Compound; System; Method; Remark; Result
fluorinated m-HfO2(001) with 7.6 bridging F/nm²; "O atom (bonded to 2 H, and to Hf of the surface; donating an H bond to O) of intact adsorbed H2O, coverage 0.95 per nm²"; r²SCAN on r²SCAN+rVV10 geometries; "one of several forms of this termination; the surface is metastable, as it has a lower form"; "Bader effective charge of oxygen in the ground state -1.34 e; Bader charge of O with the core hole (hole charge included) -1.01 e; ΔN_Bader of the adsorbate (core-hole state minus ground state, overestimates charge transfer) 0.19"
baddeleyite (zirconium oxide); magnesium–magnesium complex (MgZr–MgZr), charge -2; DFT (r2SCAN); -; "Bader charge of one O atom 3.1 Å from the defect center (lower value of the 2 types at that distance) -1.37 e; net Bader charge of one oxygen atom located 3.1 Å from the center of the defect, for the higher-valued of 2 kinds of site there -0.77 e; Bader atomic charge at a single O site (distance to defect centre: 3.2 Å) -1.33 e; Bader atomic charge at a single O site (distance to defect centre: 3.8 Å) -1.39 e; Bader atomic charge at a single O site (distance to defect centre: 3.9 Å) -1.38 e; Bader atomic charge at a single Zr site (distance to defect centre: 4.0 Å) 2.65 e"
α-quartz SiO2(0001) with 9.7 geminal silanols per nm²; "O atom (in a molecule with no bond to the surface; bonded to C; accepting 2 H bonds from O) of intact adsorbed acetic acid, coverage 0.70 per nm²"; r²SCAN on r²SCAN+rVV10 geometries; -; "Bader effective charge of oxygen in the ground state -1.24 e; Bader charge of O with the core hole (hole charge included) -0.71 e; ΔN_Bader of the adsorbate (core-hole state minus ground state, overestimates charge transfer) 0.11"
amorphous Al2O3 bearing 7.2 OH groups per square nanometer; "O atom (bonded to C and Ti, and to Al of the surface; O-C 1.44 Å, O-Ti 1.99 Å, O-surface Al 1.89 Å) of intact adsorbed Ti(OiPr)4, coverage 0.45 per nm²"; r²SCAN on r²SCAN+rVV10 geometries; "one small patch, and a learned potential made the glass; the surface is metastable, as it has a lower form; a bond of the surface opens"; "Bader effective charge of oxygen in the ground state -1.30 e; Bader charge of O with the core hole (hole charge included) -0.77 e; ΔN_Bader of the adsorbate (core-hole state minus ground state, overestimates charge transfer) 0.13"